Simulation summary

Compound; Symmetry; System; Theory; Result
VTeS; C2/m; j: 0.32, double counting: fixed, kelvin: 600; PBEsol+DMFT at 600 K with J = 0.32 eV and a fixed double counting; relative DMFT spectral weight of the magnetic ions at the poorer gap edge (taken as 0 for no gap or a gap set by a wide band) 0.0 %
Fe2Lu3Si3; Cmcm; double counting: fixed, kelvin: 600; PBEsol+DMFT at 600 K with a fixed double counting; relative DMFT spectral weight of the magnetic ions at the poorer gap edge (taken as 0 for no gap or a gap set by a wide band) 0.0 %
MnCaO2; Fd-3m; double counting: following, kelvin: 600; PBEsol+DMFT at 600 K; "relative DMFT spectral weight of the magnetic ions at the poorer gap edge (taken as 0 for no gap or a gap set by a wide band) 0.0 %; site-averaged persistent magnetic moment μ_Mn in DMFT 4.9 Bohr magnetons"
NiAs-type CoSb; -; double counting: fixed, kelvin: 600; PBEsol+DMFT at 600 K with a fixed double counting; relative DMFT spectral weight of the magnetic ions at the poorer gap edge (taken as 0 for no gap or a gap set by a wide band) 0.0 %
CoFe3B2; Fmm2; double counting: fixed, kelvin: 600; PBEsol+DMFT at 600 K with a fixed double counting; relative DMFT spectral weight of the magnetic ions at the poorer gap edge (taken as 0 for no gap or a gap set by a wide band) 0.0 %
Zr4NiS8; C2/m; -; PBEsol+DMFT at 600 K with a fixed double counting; relative DMFT spectral weight of the magnetic ions at the poorer gap edge (taken as 0 for no gap or a gap set by a wide band) 0.0 %
scacchite (MnCl2); R-3m; u: 5.8, double counting: following, kelvin: 600; PBEsol+DMFT at 600 K with U = 5.8 eV; relative DMFT spectral weight of the magnetic ions at the poorer gap edge (taken as 0 for no gap or a gap set by a wide band) 49 %
MoFeF6; R-3; double counting: following, kelvin: 600; PBEsol+DMFT at 600 K; relative DMFT spectral weight of the magnetic ions at the poorer gap edge (taken as 0 for no gap or a gap set by a wide band) 86 %
2H-CoBaO3; P63/mmc; u: 12.0, double counting: following, kelvin: 600; PBEsol+DMFT at 600 K with U = 12 eV; relative DMFT spectral weight of the magnetic ions at the poorer gap edge (taken as 0 for no gap or a gap set by a wide band) 0.0 %
La2Ni7; R-3m; double counting: fixed, kelvin: 600; PBEsol+DMFT at 600 K with a fixed double counting; relative DMFT spectral weight of the magnetic ions at the poorer gap edge (taken as 0 for no gap or a gap set by a wide band) 0.0 %
FeO; P42/mmc; double counting: following, kelvin: 600; PBEsol+DMFT at 600 K; relative DMFT spectral weight of the magnetic ions at the poorer gap edge (taken as 0 for no gap or a gap set by a wide band) 89 %
FeBa4O5; Pmmm; double counting: following, kelvin: 600; PBEsol+DMFT at 600 K; relative DMFT spectral weight of the magnetic ions at the poorer gap edge (taken as 0 for no gap or a gap set by a wide band) 41 %
Ca3Co2Ni7; R-3m; double counting: fixed, kelvin: 600; PBEsol+DMFT at 600 K with a fixed double counting; relative DMFT spectral weight of the magnetic ions at the poorer gap edge (taken as 0 for no gap or a gap set by a wide band) 0.0 %
Z phase (TaCrN); -; double counting: following, kelvin: 600; PBEsol+DMFT at 600 K; relative DMFT spectral weight of the magnetic ions at the poorer gap edge (taken as 0 for no gap or a gap set by a wide band) 0.0 %
CuCo9Fe6; Pm-3m; double counting: fixed, kelvin: 600; PBEsol+DMFT at 600 K with a fixed double counting; relative DMFT spectral weight of the magnetic ions at the poorer gap edge (taken as 0 for no gap or a gap set by a wide band) 0.0 %
CoVLi2As2; P-4m2; double counting: fixed, kelvin: 600; PBEsol+DMFT at 600 K with a fixed double counting; relative DMFT spectral weight of the magnetic ions at the poorer gap edge (taken as 0 for no gap or a gap set by a wide band) 0.0 %